Simulation summary

PBEsol ΔSCF on r2SCAN+rVV10 geometries gives an N atom (in C11H24N3Zr, which has no bond to the surface; bonded to H, 2 C and Zr) of reacted ZrCp(NMe2)3 (turned into C11H24N3Zr (with H from the slab, with no bond to the surface)) on Ru(0001)-(1×1)-H with H in all fcc hollows (coverage 0.99 per nm²) (remark: not checked against measurements; other products may be lower; the hole is probably overscreened in this small cell; a charge-transfer final state, so the main line may lie higher) a core-level N 1s binding-energy shift (relative to N bonded to 2 C and Zr in gaseous ZrCp(NMe2)3, a mean over 3 such atoms, after adding the adsorbate-free surface's work function) of 2.65 eV.